First-principles data

Ni4ZnAl (C2/m) by GAM (remark: doubtful: it includes the strain energy of another functional's geometry) => formation energy from the elements -0.28 eV atom⁻¹
Ga2 S1 Si1 (I-42d, #122), Ga-site In, sublattice concentration 1/20 by PET-OMat-S (machine-learned potential) => energy of substitution 0.35 eV
Al1 C4 Zr6 (P21/m, #11) by BLYP => density of states N(E) averaged over approximately EF ± 0.4 eV 0.377 states/eV per atom
Ag4 Se5 Sn2(10-11) surface (R-3m, #166), 3.6-Å-thick slab by r2SCAN+D3(BJ)-ATM => work function φ 5.55 eV